* P$_4$S$_3$ (tetraphosphorus trisulfide) in Pnma, no. 62: r2SCAN+rVV10, harmonic lowest frequency by r2SCAN with dispersion forces among the waves that double the primitive cell (negative if imaginary) 20.3 cm⁻¹, highest phonon at Γ without the LO shift by r2SCAN 488 cm⁻¹, lowest optical phonon at Γ (negative if imaginary) by r2SCAN 23 cm⁻¹, mean phonon frequency by r2SCAN 273 cm⁻¹, zero-point energy by r2SCAN 50.8 meV per atom, ratio of the lowest phonon gap's upper edge to its lower by r2SCAN with dispersion forces (1 if there is no gap) 2.09